1. AlBrI2 (space group Cm, monoclinic): rVV10 theoretical smallest direct gap 2.250 eV
2. Cu2ScAlS3Se (space group P1, triclinic): DFT-HSE06 theoretical smallest direct gap 2.808 eV, hole mass (harmonic mean over directions) 1.376 m_e
3. ordered MgS0.2Se0.8 (space group Immm, orthorhombic), at 8 GPa: r²SCAN-L theoretical smallest direct gap 2.486 eV
4. ordered Ga0.5In0.5S (space group R3m, rhombohedral), on the lattice of ScInS2: DFT-PBEsol (remark: doubtful: the gap is so narrow that the bands may be crossed or inverted) theoretical smallest direct gap 0.807 eV
5. Cd2HgS2Te (space group Imm2, orthorhombic): DFT-HSE06 theoretical smallest direct gap 0.885 eV
6. GeC (space group R-3m, rhombohedral), -1.5% biaxial strain in the (0001) plane, other dimensions held: DFT-HSE06 theoretical smallest direct gap 3.063 eV
7. Cd2Zn2SeTe3 (space group Cm, monoclinic), on the lattice of Mg2Zn2SeTe3: DFT-HSE06 theoretical smallest direct gap 1.558 eV
8. CaMg3H4As4 (space group P2): PBEsol+D3(BJ) theoretical smallest direct gap 0.852 eV